DFT results

1. amorphous sp²-bonded BN, reaction B-N + HBr → B-Br + H-N of one molecule with one B-N bond, at one 1.44 Å bond picked for a low transition state, with the attacked B bonded to 3 N, and the leaving N to 3 B at angles of 106° and 112° to the bond, in the product: r2SCAN+rVV10 (remark: the glass is a bond-switching model; the molecule falls apart with no barrier; the attacked bond doesn't fully break) internuclear distance r between the attacked boron and the leaving nitrogen 1.71 Å, distance from the molecule-derived Br to the attacked B site 2.12 Å, Br–H distance (Br from the molecule, H the transferred atom) 2.60 Å, d(N_leaving–H_transferred) 1.03 Å
2. SiBCN (amorphous, 8 at% H, model formula Si$_{28}$B$_{24}$N$_{54}$C$_8$H$_{10}$), reaction B-N + HBr → B-Br + H-N of one molecule with one B-N bond, at one 1.43 Å bond picked as typical, with the attacked B bonded to 2 N and 1 C, and the leaving N to 2 B and 1 Si at angles of 107° and 120° to the bond, with the molecule beside it, before it reacts: r2SCAN+rVV10 (remark: the glass is a bond-switching model) internuclear distance r between the attacked boron and the leaving nitrogen 1.43 Å, distance from the molecule-derived Br to the attacked B site 5.44 Å, Br–H distance (Br from the molecule, H the transferred atom) 1.52 Å, d(N_leaving–H_transferred) 5.15 Å